Calculated properties

According to DFT-PBEsol, Ar_Ag at the 1/2⟨110⟩ edge dislocation in cubic Ag (Fm-3m) (b = 1/2⟨110⟩, line direction ⟨112⟩, slip plane (111), defect spacing of 9.9 Å along the line) has a bulk value of the shortest Ar bond length of 2.95 Å and a q_Löwdin(Ar), bulk of 0.13 e.

According to HSE06 (partly with r²SCAN force constants) + T-matrix, a F interstitial defect (F_i) in zinc blende GaAs (F-43m) (q = -1) (remark: not checked against measurements; the defect's scattering is probably a little low; a charged defect's resonance can depend on the cell's size) has a lowest-lying phonon scattering resonance frequency, phase-shift derived, sharp or broad of 1.1 THz.

According to RPBE//rev-vdW-DF2, the dissociation of adsorbed Al(C2H5)3 into adsorbed Al(C2H5)2 and C2H5 on Al-terminated Al3Ta(110) with 5.0 preadsorbed I atoms per nm² (A = 1.4 nm²) (remark: an adsorbed state may be short-lived; the saddle has no imaginary mode on a rigid slab; the reactant is unbound in this method, so this means little) has an activation barrier relative to the adsorbed reactant of 0.73 eV.

At the DFT-r2SCAN level, an O atom (bonded to 2 Ga and 1 Zn; 2.91 Å from the defect) at an O vacancy holding one H (charge +1; as H on metal; the missing O was bonded to 1 In and 2 Ga; nearest metals Ga at 1.8 Å, Ga at 2.2 Å, In at 3.3 Å, In at 3.4 Å and Ga at 3.5 Å) in amorphous In-Ga-Zn-O (In:Ga:Zn = 1:2:1) (remark: such values missed their lab check; a learned potential made the glass) shows a ¹⁷O C_Q of 5.66 MHz and a quadrupolar asymmetry of 0.53.

According to G0W0@ωB97X-D3(BJ)//ωB97X-D3(BJ), gaseous Pt(OH)2 (name: dihydroxoplatinum) (remark: not checked against measurements; a ground state's spin is unsure) has an EB of occupied level 1 (numbered from the HOMO, degenerate levels grouped) of 9.7 eV, an EB of occupied level 2 (numbered from the HOMO, degenerate levels grouped) of 10.0 eV, an EB of occupied level 3 (numbered from the HOMO, degenerate levels grouped) of 10.2 eV, an EB of occupied level 4 (numbered from the HOMO, degenerate levels grouped) of 10.4 eV, an EB of occupied level 5 (numbered from the HOMO, degenerate levels grouped) of 10.8 eV and an EB of occupied level 6 (numbered from the HOMO, degenerate levels grouped) of 11.3 eV.

According to PBEsol ΔSCF on r²SCAN+rVV10 geometries, a C atom (bonded to O and W; one of 5 alike) of intact adsorbed W(CO)6 on bare GaN(10-10) (coverage 1.01 per nm²) (remark: its lab check passed, but had no case like this; at best metastable, as a reacted form is lower; less sure, as electrons probably drifted into a level that the hole pulls down) has a BE(C 1s) relative to E_vac of the surface prior to adsorption (single-line experimental calibration) of 291.97 eV.

At the DD-PBE0 on HSE06 geometries level, a Cu–N defect pair (Cu_i–N_O) in alpha-Al2O3 (charge +3, spin 3/2, about C1 symmetry, nucleus: N with 1 Cu at 1.93 Å and 4 Al at 1.96 to 2.27 Å, part of the defect and with the most spin) shows an isotropic part of the nitrogen-14 hyperfine tensor of 10.7 MHz, a nitrogen-14 anisotropic hyperfine parameter (A∥ − a)/2 of -9.59 MHz and a net unpaired spin inside the atomic Voronoi polyhedron of 1.091 electrons.

At the one-shot HSE06 on r²SCAN+rVV10 orbitals and geometries level, an unsupported 6-cation-layer (011) slab cleaved from ferroelectric o-HfO2 (Pca21) (P along c, adsorption of 1 OH⁻ on the P+ surface and 1 H⁺ on the P− surface per 37 Å²) (remark: not checked against measurements; the bare film is only metastable) shows a ΔE_rxn per pair of charges added to the faces (clean-slab reference, H2O consumed, exothermic if negative) of -3.084 eV.